Calculated properties

crystal, space group, case, theory, remark, E_vac − E_VBM [eV]
Pr2BaTe2F4, "I4/mmm, No. 139", (001) slab, r²SCAN, 4f levels left out, 6.18